DFT results

the RbLaSe2(0001) (R-3m)/GaAs(111)B (F-43m) interface, coincidence cell 2 was studied in r²SCAN+rVV10 with HSE06 band edges, where its hole barrier from RbLaSe2 into GaAs equals -1.60 eV and its electron barrier from GaAs into RbLaSe2 equals -0.0362 eV.
Within r²SCAN+rVV10 with HSE06 band edges, the LaFeO3(100) (Pnma)/ZnSe(110) (F-43m) interface is found to have a hole barrier from LaFeO3 into ZnSe of -1.81 eV and an electron barrier from ZnSe into LaFeO3 of -0.491 eV.
Within r²SCAN+rVV10, P63/m AcBr3(10-11) on P4mm BaTiO3(100) is found to have an interface separation energy of 0.800 J/m2, a shortest interatomic distance across the interface of 2.55 angstrom and an interfacial dipole energy of 0.897 eV.
Within r²SCAN+rVV10, GaF3(01-12) (R-3c)/HfO2(001) (Pbca), coincidence cell 2 is found to have an interface separation energy of 1.87 J/m2, a shortest interatomic distance across the interface of 1.90 angstrom and an interfacial dipole energy of 1.64 eV.
MgCl2(0001) (P-3m1)/Be2C(111) (Fm-3m) was studied in r²SCAN+rVV10, where its interface separation energy equals 0.247 J/m2, its shortest interatomic distance across the interface equals 3.06 angstrom and its interfacial dipole energy equals -0.323 eV.
CuAu(101) on matlockite-type LaOCl(001) was studied in r²SCAN+rVV10 (remark: this method failed a lab check: a work of adhesion's change between two substrates), where its work of interfacial separation per unit area equals 0.420 J/m2, its work of adhesion (limited to the metal's work of cohesion) equals 0.415 J/m2 and its contact angle (CA) equals 135 degrees.
Cmmm Nb5B6(010) on P63/mmc MoS2(0001) was studied in r²SCAN+rVV10 with HSE06 band edges (remark: this method failed a lab check: a barrier's change between two metals on one substrate), where its n-SBH equals 0.580 eV and its p-SBH equals 0.866 eV.
Within HSE06 with r²SCAN's spin-orbit shift, CdPSe3 on ZrS2 is found to have a computed Eg(ZrS2) of 1.98 eV and a computed Eg(CdPSe3) of 2.37 eV.
Within r2SCAN, tetragonal Ba2HfO4 (I4/mmm, No. 139) is found to have a MCIA on GaN(0001) (mismatch ≤ 2%) of 132 Å² and a misfit strain for the best simple lattice match to GaN(0001) of 13.5 %.
the tetragonal ZnCN2(1 1 0) surface (I-42d, No. 122) was studied in r2SCAN, where its E_surf equals 0.42 J/m2.
Within r²SCAN+rVV10 with HSE06 band edges, Ca(100) (Fm-3m)/Ca4As2O(001) (I4/mmm) (remark: this method failed a lab check: a barrier's change between two metals on one substrate) is found to have an n-SBH of 0.0437 eV and a p-SBH of 1.82 eV.
Within r²SCAN+rVV10, Cmcm Gd3NbO7(010) on P2/c GdTaO4(001) is found to have an interface separation energy of 1.61 J/m2, a shortest interatomic distance across the interface of 2.12 angstrom and an interfacial dipole energy of 0.00747 eV.
Within r²SCAN+rVV10, MoTe2(0001) (P63/mmc)/Ba4Ta2O9(0001) (P63/m) is found to have an interface separation energy of 0.224 J/m2, a shortest interatomic distance across the interface of 3.65 angstrom and an interfacial dipole energy of 0.662 eV.
Within r²SCAN+rVV10 with HSE06 band edges, the ZrO2(101) (P42/nmc)/Cs2O(0001) (R-3m) interface is found to have a hole barrier from ZrO2 into Cs2O of -4.85 eV and an electron barrier from Cs2O into ZrO2 of -1.43 eV.
Ti3B4(001) (Immm)/Na2Te(111) (Fm-3m) was studied in r²SCAN+rVV10 (remark: this method failed a lab check: work of separation), where its interface separation energy equals 0.423 J/m2.
Within r²SCAN+rVV10, SiC(110) (F-43m)/CaCN2(01-12) (R-3m) is found to have an interface separation energy of 1.17 J/m2, a shortest interatomic distance across the interface of 1.87 angstrom and an interfacial dipole energy of 2.58 eV.
Within r²SCAN+rVV10, Nb(110) on HfO2(−111) (baddeleyite type) is found to have a metal–substrate distance of 1.53 angstrom.
LaTc2Ge2 (C2/m) was studied in r2SCAN, where its volume per atom equals 19.4 Å³/atom.
Within r²SCAN+rVV10, W2C(101) (Pbcn)/SrV2O6(100) (Pnma) (remark: this method failed a lab check: work of separation) is found to have an interface separation energy of 1.97 J/m2.
Within r2SCAN, the Hf5Ge3–Si(111) interface is found to have a γ_int of 0.682 J/m2.
Within r²SCAN+rVV10 with HSE06 band edges, Ta2Ni(101) (I4/mcm)/NdS2(100) (P21/c) (remark: this method failed a lab check: a barrier's change between two metals on one substrate; 4f levels left out) is found to have an n-SBH of -0.328 eV and a p-SBH of 1.35 eV.
chalcopyrite CdSiAs2 was studied in HSE06, where its hole density-of-states effective mass (HSE06) equals 0.29 mₑ, its hole Fermi surface complexity factor (HSE06) equals 1.0, its hole mass mh along the lowest-mass direction with the HSE06 hybrid functional equals 0.18 mₑ, its largest principal hole effective mass (HSE06) equals 0.45 mₑ, its minimum vertical separation between the two highest valence bands near the VBM (HSE06) equals 0.20 eV and its assured p-type complexity factor at the HSE06 level equals 1.0.
a-ZrO2 covered by Pt3Nb was studied in r2SCAN (remark: a learned potential made the glass; this method failed a lab check: effective work function on HfO₂), where its EWF equals 4.64 eV.
Within r²SCAN+rVV10, KBiS2(11-20) (R-3m)/CdSe(10-10) (P63mc) is found to have an interface separation energy of 0.458 J/m2, a shortest interatomic distance across the interface of 2.56 angstrom and an interfacial dipole energy of -1.49 eV.